| crystal | space group | system | theory | result | lab value |
|---|---|---|---|---|---|
| γ-TiAl | - | - | PBEsol | lattice constant a 2.796 Å; lattice constant c 4.037 Å | TiAl (tetragonal P4/mmm): a = 2.826, c = 4.074 Å (phase in multiphase Dy-doped Ti-Al alloy, XRD Rietveld refinement) |
| In2SeS | R3m | I substituting for Se, 1 in 7 | PBE+D3(BJ) | lattice constant a 3.985 Å; lattice constant c 24.68 Å; mean distance from the doped site to its 3 nearest neighbours 2.965 Å; change in volume per atom 1.536 % | - |
| sulvanite-type Cu3NbS4 | - | tantalum-for-niobium substitution, 1 out of 4 | PBEsol | lattice constant a 5.425 Å; mean distance from the doped site to its 4 nearest neighbours 2.304 Å; change in volume per atom 0.181 % | - |
| SnSi3Ge4 | Cm, #8 | - | PBE | lattice constant a 15.07 Å; lattice constant b 4.044 Å; lattice constant c 7.017 Å; β of the conventional cell 117.5 ° | - |
| Cd4SSe3 | P3m1, #156 | - | r2SCAN | lattice constant a 4.298 Å; lattice constant c 14.02 Å | - |
| TaMn2 Laves phase | - | - | PBEsol | lattice constant a 4.747 Å; lattice constant c 7.792 Å; density 12.70 g/cm³; mean distance to the nearest neighbour 2.475 Å; shortest distance between two atoms 2.298 Å | a = 4.87, c = 7.96 Å (C14) |
| NbV2WSi8 | Pmmm, #47 | titanium-for-vanadium substitution, 1 out of 4 | PBE | lattice constant a 3.208 Å; lattice constant b 6.437 Å; lattice constant c 7.970 Å; mean distance from the doped site to its 10 nearest neighbours 2.634 Å; change in volume per atom 1.274 % | - |
| CaSi | - | (001) surface slab, ≈8-Å-thick layer | PBEsol | lattice constant a 4.479 Å; lattice constant b 10.68 Å; mean distance to the nearest neighbour 2.725 Å; height between the outermost atoms 6.182 Å | - |